Formula & Symmetry & Theory & Result \\
\hline
Ba2Mg3InGe4 & P-4m2, No. 115 & r²SCAN & heat of formation -0.5 eV atom⁻¹ \\
Li2AgNpCl8 & P-1, No. 2 & r²SCAN+U & silver site moment -0.38 μB; neptunium site moment 2.85 μB \\
La2Bi4O9 & P-3c1, No. 165 & r²SCAN shifted to the HSE06 gap & n_o(589 nm) 2.43; index of refraction for c-polarized light (589 nm) 2.38 \\
BaAu2Ga3 & C2/m, No. 12 & r²SCAN & energy width ΔE of the hyperbolic window 0.00 eV; ⟨ε_2^inter⟩ (800–2500 nm) 45 \\
NiPt5 & Cmmm & r²SCAN & plasma energy 5.55 eV; rms Fermi velocity ⟨v_F²⟩^(1/2) 4.15 ×10⁵ m/s; resistivity–mean free path product (ρλ) 7.70 ×10⁻¹⁶ Ω m²; minimum plasma frequency 5.03 eV; maximum Drude plasma frequency 6.12 eV; ρλ along the most favorable axis 6.59 ×10⁻¹⁶ Ω m² \\
Mn2SnSe4 & Pnma, No. 62 & r²SCAN+rVV10 & energy above hull (E_hull) 35 meV atom⁻¹; cohesive energy of the solid 3.71 eV atom⁻¹; ρ 5.31 g/cm3; DFT+SOC formation energy -0.684 eV atom⁻¹ \\
FrAuBr4 & P21/c, No. 14 & r²SCAN+rVV10 & heat of formation -0.9 eV atom⁻¹ \\
Y3Zn & P4/mmm, No. 123 & r²SCAN & mean atomic volume 28 A^3/atom \\